First-principles data

At the rev-vdW-DF2 level, a nanosheet of ordered GeS0.25Se0.25Te0.5 (space group #6) (number of layers: 1) (remark: doubtful) shows a me* of 0.40 m_e.

At the MACE-MPA-0 (machine-learned potential) level, the Si_In defect (site 3 of 6) in In3As2Sb (space group #6) (1/12 substitution) shows an energy of substitution of 1.20 eV.

According to PBE, the (11-20) surface of TiSiC2 (space group P3m1) (8.0 Å film) has a surface energy σ of 1.93 J m-2.

At the rSCAN level, the Li_i^{0} defect in ordered MgS0.25Se0.5Te0.25 (space group #8) (32-atom supercell, referenced to the pure elements) (remark: doubtful: it includes the strain energy of another functional's geometry) shows a defect formation enthalpy ΔHf of 0.74 eV.

According to PBEsol, ordered Ge0.25Si0.75O2 (space group #65) has a length of lattice vector a of 5.991 Å, a b-axis lattice constant of 6.038 Å and a lattice constant c of 5.468 Å.

At the PBE level, a (11-20)-oriented film of Al4C2Si (film thickness ~7 Å, plane indexed on the ordered lattice, Ge replacing the outermost Si atoms) shows a nearest-neighbor distance averaged over all atoms of 2.040 Å, a thickness between the outermost atoms of 6.606 Å and a nearest-neighbour separation between a substitutional atom and the host film of 2.472 Å.

According to MS2, a (110) slab of 3C-AlN (d_slab = 7.7 Å) has a conduction band minimum below the vacuum level of 2.90 eV. Measurements on AlN (P63mc) find an electron affinity of 1.9 eV.

At the LDA level, ordered Ga0.8Al0.2P0.4As0.6 (space group #160) shows a bulk modulus of 81 GPa.

At the r2SCAN level, Cu2Al3 (space group #164) (ε_biaxial = +1.6%, strain plane (0001)) shows an electronic DOS in a window of about ±0.4 eV centered on the Fermi energy of 0.256 states/eV per atom.

At the r2SCAN level, a (010) slab of ordered AlP0.2As0.6Sb0.2 (space group #8) (d_slab = 6.1 Å) shows a surface energy σ of 0.87 J m-2.

According to PBEsol, the (001) surface of Ti3CN2 (space group Immm) (9.0 Å film) has an electronic DOS in a window of about ±0.2 eV centered on the Fermi energy of 0.473 states/eV per atom.

According to PBEsol, the Zr_Ti^{0} defect (site 1 of 2) in ordered Zr0.25Ti0.75Si2 (space group #8) (supercell of 24 atoms) has an electronic DOS in a window of about ±0.4 eV centered on the Fermi energy of 0.268 states/eV per atom.

At the optB88-vdW level, a (010) slab of PtGe2 (space group #58) (d_slab = 12.4 Å) shows an electronic DOS in a window of about ±0.2 eV centered on the Fermi energy of 0.534 states/eV per atom.

According to PBE+D3(BJ), Li3Ga2AlS5O (space group #8) (remark: doubtful) has a me* of 0.70 m_e.

According to HSE06@PBE, SbSI (space group #62) has a calculated energy band gap of 2.23 eV. When it is measured, the optical gap is 1.95 eV (paraelectric, 300 K, optical absorption edge).

According to revPBE, Cs3TlPb4Br12 (space group #6) (remark: doubtful: it includes the strain energy of another functional's geometry) has a ΔH_mix relative to CsPbBr3 (Pnma) and TlPbBr3 (Pnma) of 1.100 meV per atom.

At the PBE+D3(BJ) level, the Sb_Ge defect in ordered Ge0.2Si0.8C (space group #82) (1/4 substitution) shows a calculated widest gap in the density of states around EF of 1.579 eV and a calculated occupied-unoccupied gap of 0.000 eV.

According to PBE, the V_Te^{0} defect in a sheet of HfSeTe (supercell of 36 atoms at an in-plane biaxial strain of +4.8%) has a workfunction of 4.55 eV.

At the r2SCAN level, Re3MoO12 (space group #123) shows a length of lattice vector a of 5.312 Å and a lattice constant c of 7.511 Å.

At the PBEsol+D3(BJ) level, InAl2Sb3 (space group #44) shows a calculated Eg^dir of 0.817 eV.

At the LAK level, ScNbN2Br2 (space group #25) (remark: doubtful) shows a direction-averaged hole mass mh (harmonic mean) of 0.500 m_e.

According to PBEsol, a nanosheet of ordered In0.25Ga0.75Te0.5Se0.25S0.25 (remark: doubtful) has a conduction band minimum below the vacuum level of 4.29 eV.

At the r2SCAN+D3(BJ) level, a nanosheet of ordered Sn0.5Ge0.5S0.5Se1.5 (space group #8) (2 ML) (remark: doubtful) shows an E_vac − E_VBM of 6.26 eV.

At the PBE level, a (111)-oriented film of Co (thickness: approx. 8 Å) shows a net spin moment of 1.69 μB per atom.

At the PBEsol level, a (11-20) slab of hcp Y (d_slab = 9.0 Å) shows a nearest-neighbor distance averaged over all atoms of 3.414 Å, a height difference between the highest and lowest nuclei in the film of 7.006 Å and a shortest interatomic contact of 3.409 Å.

According to PBE+D3, In4AlP2As3 (space group I-4m2) (remark: doubtful: it includes the strain energy of another functional's geometry) has a ΔHf of -0.28 eV atom⁻¹.

According to PBEsol, Pb2Si2GeC3 (space group #42) has a calculated energy band gap of 0.00 eV.

At the WC level, a (110) slab of CuNi (space group #123) (d_slab = 7.0 Å) (remark: doubtful: it includes the strain energy of another functional's geometry) shows a surface energy σ of 2.23 J m-2.

At the PBE level, the (010) surface of SnSiO4 (space group Cmmm) (9.7 Å film) shows a conduction band minimum below the vacuum level of 5.55 eV.

According to PBE+D3(BJ), a sheet of LiOH (space group P4/nmm) (2 layers) has a cleavage energy Ecl of 0.47 J m-2.

According to LDA, a nanosheet of ordered W0.5Mo0.5O3 (space group #26) (number of layers: 1) (remark: doubtful: it includes the strain energy of another functional's geometry) has a cleavage energy Ecl of 0.29 J m-2.

At the PBE level, Bi substituting for S (site 4 of 5) in a sheet of W2MoS5Se (1 in 15) (remark: doubtful) shows a conduction band minimum below the vacuum level of 5.47 eV.